anatase TiO2 (101) (bulk I41/amd, free-standing slab, 4 cation layers) (at +2% biaxial strain, bare) was studied in r2SCAN+rVV10 (remark: not checked against measurements), where its σxx of the identically strained bulk (x ∥ 3.85 Å in-plane lattice vector, tensile > 0) equals 6.93 GPa, its σ22 for bulk material strained to match the film (axis 2 in-plane and perpendicular to the 3.85 Å cell edge, tension positive) equals 4.43 GPa, its bulk shear stress magnitude τ at the same strain (in-plane, along the 3.85 Å cell edge) equals 0.00 GPa, its surface excess stress parallel to the cell edge of length 3.85 Å (positive values indicate tension) equals 2.75 N/m, its transverse surface stress (90° to the 3.85 Å cell axis, tensile > 0) equals 1.70 N/m and its magnitude of the surface shear stress along the 3.85 Å cell edge equals 0.00 N/m.